DFT results

A Br atom (in Br3Hf; bonded to Hf; accepting an H bond from O; Br-Hf 2.56 Å; one of 2 alike) of the adsorbed product of the step O-H* + HfBr4 → O-HfBr3* + HBr on hydroxylated α-Al2O3(0001) surface with 15.3 bridging OH groups per nm² (adsorbed at a surface density of 0.73 × 10¹⁴ per cm²) was studied in r2SCAN ΔSCF on r2SCAN+rVV10 geometries (remark: not checked against measurements; the product may have lower forms), where its core-level Br 3d5/2 binding-energy shift (relative to Br bonded to Hf in gaseous HfBr4) equals -3.12 eV, its initial-state part of the Br 3d5/2 shift (relative to Br bonded to Hf in gaseous HfBr4) equals -2.34 eV and its final-state (screening) part of the Br 3d5/2 shift (relative to Br bonded to Hf in gaseous HfBr4) equals -0.78 eV.
A Br atom (bonded to Zr, and to Cu of the surface; one of 2 alike) of intact adsorbed ZrBr4 on bare (111)-oriented copper surface (adsorbed at a surface density of 1.14 × 10¹⁴ per cm²) was studied in PBEsol ΔSCF on r2SCAN+rVV10 geometries (remark: not checked against measurements), where its core-level Br 3d5/2 binding-energy shift (relative to Br bonded to Zr in gaseous ZrBr4, after adding the adsorbate-free surface's work function) equals -2.20 eV.
A Br atom (bonded to Si of the surface) of adsorbed atomic Br on clean (010)-oriented NiSi surface (Pnma convention, b shorter than a and c) (adsorbed at a surface density of 0.89 × 10¹⁴ per cm²) was studied in PBEsol ΔSCF on r2SCAN+rVV10 geometries (remark: not checked against measurements; the thin slab distorts; the surface is metastable, as it has a lower form), where its core-level Br 3d5/2 binding-energy shift (relative to Br bonded to H in gaseous HBr, after adding the adsorbate-free surface's work function) equals -3.76 eV.
A Br atom (bonded to H, and to Hf of the surface; donating an H bond to O) of intact adsorbed HBr on (-111)-oriented monoclinic HfO2 after surface hydroxylation (2.3 × 10¹⁴ terminal and 2.3 × 10¹⁴ bridging OH groups/cm²) (adsorbed at a surface density of 0.76 × 10¹⁴ per cm²) was studied in HSE06 ΔSCF on r2SCAN+rVV10 geometries (remark: not checked against measurements; at best metastable, as a reacted form is lower), where its core-level Br 3d5/2 binding-energy shift (relative to Br bonded to H in gaseous HBr) equals -2.29 eV.